Simulation summary

GGA-PBEsol run on CaCrO3, (001) film, about 8 Å thick (remark: not the ground state) finished: density of states within about 0.2 eV of the Fermi energy = 0.580 states/eV per atom, spin polarization P close to the Fermi level = 99.95 %, maximum local spin moment = 2.008 Bohr magnetons
HSE run on tetragonal PtCu3 (space group I4/mmm) finished: density of states within about 0.2 eV of the Fermi energy = 0.222 states/eV per atom, ⟨v_F⟩ = 10.65 10⁵ m/s
LDA run on trigonal Fe2CoNi3(10-10) slab (space group P-3m1), film thickness 8.5 Å finished: density of states within about 0.2 eV of the Fermi energy = 1.207 states/eV per atom, spin polarization P close to the Fermi level = -61.19 %, maximum local spin moment = 2.751 Bohr magnetons
GGA-PBEsol run on NbRh2Al, (110) film, about 8 Å thick finished: density of states within about 0.2 eV of the Fermi energy = 0.839 states/eV per atom
vdW-DF-C09 run on Sc2Au2Zn3, slab model of the (100) surface, thickness: approx. 9 Å, indexing: ordered cell finished: density of states within about 0.2 eV of the Fermi energy = 0.765 states/eV per atom
HSE run on LaAgCu, (110) film, about 8 Å thick (on the ordered crystal's own axes), with Lu for the outermost La finished: density of states within about 0.2 eV of the Fermi energy = 0.516 states/eV per atom
r2SCAN-L run on trigonal RhNi3Se8 (space group P-3m1), nanosheet, 2L finished: density of states within about 0.2 eV of the Fermi energy = 0.332 states/eV per atom
r²SCAN run on tetragonal SrRu2SiP(100) slab (space group I4mm), film thickness 8.2 Å finished: density of states within about 0.2 eV of the Fermi energy = 0.527 states/eV per atom
r²SCAN run on rhombohedral Sc4AgCu2Ga (space group R-3m) finished: density of states within about 0.2 eV of the Fermi energy = 0.701 states/eV per atom
r²SCAN run on orthorhombic Zr3TiVN5(010) slab (space group Imm2), film thickness 4.4 Å (remark: not the ground state) finished: density of states within about 0.2 eV of the Fermi energy = 0.531 states/eV per atom, spin polarization P close to the Fermi level = 14.86 %, maximum local spin moment = 1.873 Bohr magnetons
vdW-DF2 run on monoclinic Rb2TaF2Br4 (space group C2/m) finished: density of states within about 0.2 eV of the Fermi energy = 0.488 states/eV per atom
BEEF-vdW run on cubic VRuIrGa(110) slab (space group F-43m), film thickness 8.5 Å finished: density of states within about 0.2 eV of the Fermi energy = 0.679 states/eV per atom, spin polarization P close to the Fermi level = 14.15 %, maximum local spin moment = 0.241 Bohr magnetons
MS-B86bl run on tetragonal V3W3N4 (space group P4mm) finished: density of states within about 0.2 eV of the Fermi energy = 0.440 states/eV per atom
HSE run on tetragonal Hf5CuZn4(101) slab (space group P4/mmm), film thickness 9.5 Å finished: density of states within about 0.2 eV of the Fermi energy = 0.655 states/eV per atom
rev-vdW-DF2+SOC run on Co4Ni (space group C2/m), (100) surface, 3.5 Å film finished: density of states within about 0.2 eV of the Fermi energy = 1.309 states/eV per atom, maximum local spin moment = 1.763 Bohr magnetons, maximum absolute local orbital moment = 0.104 Bohr magnetons
GGA-PBEsol run on hexagonal Sc6PdSi2 (space group P-62m) finished: density of states within about 0.2 eV of the Fermi energy = 1.572 states/eV per atom, G_VRH = 33.98 GPa, Young's modulus E in the Hill approximation = 90.23 GPa, elastic modulus C11 = 126.5 GPa, elastic modulus C12 = 77.01 GPa, elastic modulus C13 = 69.82 GPa
optPBE-vdW run on tetragonal Hf3Ru2Ni(110) slab (space group P4/mmm), film thickness 6.8 Å finished: density of states within about 0.2 eV of the Fermi energy = 0.753 states/eV per atom
GGA-PBEsol run on trigonal ZrTiMn4(10-10) slab (space group P-3m1), film thickness 12.4 Å finished: density of states within about 0.2 eV of the Fermi energy = 1.289 states/eV per atom
GGA-PBEsol run on rhombohedral HfTi2C2(11-20) slab (space group R-3m), film thickness 4.7 Å finished: density of states within about 0.2 eV of the Fermi energy = 0.786 states/eV per atom
r2SCAN+D3(BJ)-ATM+SOC run on tetragonal SrMg2SnSi(100) slab (space group I4mm), film thickness 4.6 Å finished: density of states within about 0.2 eV of the Fermi energy = 0.349 states/eV per atom
r²SCAN run on TiVZn4 (space group P4/mmm), (110) surface, 7.7 Å film (remark: doubtful) finished: density of states within about 0.2 eV of the Fermi energy = 0.462 states/eV per atom, spin polarization P close to the Fermi level = 1.46 %, maximum local spin moment = 2.286 Bohr magnetons
GGA-PBEsol run on monoclinic Ag3Sn4(001) slab (space group C2/m), film thickness 11.1 Å finished: density of states within about 0.2 eV of the Fermi energy = 0.366 states/eV per atom
HISS run on CaLaCuGa, slab model of the (110) surface, around 10 angstroms thick, outermost calcium swapped out for barium finished: density of states within about 0.2 eV of the Fermi energy = 0.437 states/eV per atom
GGA-PBEsol run on L10 VIr(101) slab, film thickness 4.4 Å (remark: doubtful) finished: density of states within about 0.2 eV of the Fermi energy = 1.158 states/eV per atom